Simulation summary

Ca8Fe3N8 [C2/m]; r2SCAN meta-GGA; states at the Fermi level: 0.12 per eV per atom
Ba$_{2}$IrZnN [P4/mmm]; r2SCAN+rVV10; states at the Fermi level: 0.44 per eV per atom
PuPd$_{2}$Si$_{2}$ [I4/mmm]; r2SCAN meta-GGA; states at the Fermi level: 0.85 per eV per atom
La$_{3}$MnCo$_{8}$ [R3m]; r2SCAN meta-GGA; states at the Fermi level: 0.77 per eV per atom